Computed values

| Formula | Symmetry | Case | Method | Cleavage energy [J/m^2] |
|---|---|---|---|---|
| Bi3Se4 | #166 | isolated sheet, 1-layer slab | PBE+D3(BJ) | 0.4 |
| Hf2ZrSe6 | #12 | isolated sheet, 1-layer slab | PBE+D3(BJ) | 0.5 |
| MoReS2Se2 | Cm | sheet, 2 layers | PBE+D3(BJ) | 0.6 |
| GeSe2 | #164 | isolated sheet, 1-layer slab | PBE+D3(BJ) | 0.4 |